DFT results

IrMg<sub>6</sub>Zn (space group No. 139), Pt on the Ir site (PtIr), Pt doping level: 20% | HSE06 | average DOS within approximately ±0.4 eV of the Fermi level: 0.259 states/eV per atom
Cu<sub>3</sub>Pt (space group No. 166), Zn on the Cu site (ZnCu) (site 2 of 4), Zn doping level: 4.17% | r²SCAN | average DOS within approximately ±0.4 eV of the Fermi level: 0.345 states/eV per atom
VTa4NbC6 (space group P3m1) | r2SCAN+rVV10 | average DOS within approximately ±0.4 eV of the Fermi level: 0.342 states/eV per atom
Ti4Nb3 (space group P21/m), neutral Ti vacancy (site 2 of 4), 28-atom cell | r2SCAN+D3(BJ)-ATM | average DOS within approximately ±0.4 eV of the Fermi level: 1.293 states/eV per atom
Cu<sub>3</sub>O<sub>5</sub>Sr<sub>2</sub> (space group No. 65), Br on the O site (BrO) (site 1 of 3), Br doping level: 10% | HSE06 | average DOS within approximately ±0.4 eV of the Fermi level: 0.099 states/eV per atom
Ti5Co6Ni (space group C2/m), neutral Co vacancy (next to 5 Co, 2 Ni and 6 Ti), 24-atom cell | HSE06 | average DOS within approximately ±0.4 eV of the Fermi level: 0.396 states/eV per atom
GaIn<sub>4</sub>Se<sub>2</sub>Te<sub>3</sub> (space group No. 8), neutral Te monovacancy (VTe) (site 2 of 3), supercell of 30 atoms | PBEsol | average DOS within approximately ±0.4 eV of the Fermi level: 0.358 states/eV per atom
LaPd2O4 (space group I41/a) | LAK | average DOS within approximately ±0.4 eV of the Fermi level: 0.543 states/eV per atom